PBEsol, for the best-conducting or the mean polarisation predicts that In3Se4 (R-3m) (wavelength: 633, thickness: 10) has a threshold energy for interband transitions to give ε″ = 1 (most conductive or averaged polarisation) of 0.93 eV.

r2SCAN, for the best-conducting or the mean polarisation predicts that As3GeS6 (R3) has a threshold energy for interband transitions to give ε″ = 1 (most conductive or averaged polarisation) of 0.73 eV and a lowest plasmon resonance energy (max-conductivity or avg. polarization) of 0.53 eV.

r2SCAN, for the best-conducting or the mean polarisation predicts that NaS3Sc2 (P63/mmc) has a threshold energy for interband transitions to give ε″ = 1 (most conductive or averaged polarisation) of 1.07 eV.

PBEsol, for the best-conducting or the mean polarisation predicts that La4Al3O10 (I4/mmm) (wavelength: 555, thickness: 200) has a threshold energy for interband transitions to give ε″ = 1 (most conductive or averaged polarisation) of 0.61 eV.

r2SCAN+rVV10, for the best-conducting or the mean polarisation gives BiInS2 (P21/m) a threshold energy for interband transitions to give ε″ = 1 (most conductive or averaged polarisation) of 0.90 eV.

r2SCAN, for the best-conducting or the mean polarisation predicts that tetragonal Si2W (I4/mmm) has a threshold energy for interband transitions to give ε″ = 1 (most conductive or averaged polarisation) of 1.04 eV and a lowest plasmon resonance energy (max-conductivity or avg. polarization) of 0.57 eV.

r2SCAN, for the best-conducting or the mean polarisation gives Ba8Nb19O36Zr (P4/mmm) a threshold energy for interband transitions to give ε″ = 1 (most conductive or averaged polarisation) of 0.37 eV.

r2SCAN, for the best-conducting or the mean polarisation gives Cu4MgSn (F-43m) a threshold energy for interband transitions to give ε″ = 1 (most conductive or averaged polarisation) of 0.61 eV.

r2SCAN, for the best-conducting or the mean polarisation predicts that 1T-PtSe2 (P-3m1) (wavelength: 633, thickness: 10) has a threshold energy for interband transitions to give ε″ = 1 (most conductive or averaged polarisation) of 0.45 eV.

r2SCAN+rVV10, for the best-conducting or the mean polarisation gives NaCl-type CPa a threshold energy for interband transitions to give ε″ = 1 (most conductive or averaged polarisation) of 0.92 eV.

r2SCAN+rVV10, for the best-conducting or the mean polarisation predicts that MoAlSi (I4mm) has a threshold energy for interband transitions to give ε″ = 1 (most conductive or averaged polarisation) of 0.42 eV.

r2SCAN, for the best-conducting or the mean polarisation predicts that Al3C5Zr3 (P63/mmc) has a threshold energy for interband transitions to give ε″ = 1 (most conductive or averaged polarisation) of 1.22 eV and a lowest plasmon resonance energy (max-conductivity or avg. polarization) of 1.08 eV.